First-principles data

We ran r2SCAN+rVV10 on the etch step CHF3(g) → CHF2 (on 1 Al and 1 O) + F (on 1 Al) (CHF3 breaking its C-F bond) on bare α-Al2O3(1-102) (1.22 nm² cell) (remark: charges from the smooth valence density) and found that its Bader effective charge of the reacting Al atom at the reaction's saddle point is 2.52 e, its Bader effective charge of the reacting O atom at the reaction's saddle point is -1.55 e, its Bader effective charge of the reacting C atom at the reaction's saddle point is 1.51 e and its Bader effective charge of the reacting F atom at the reaction's saddle point is -0.79 e.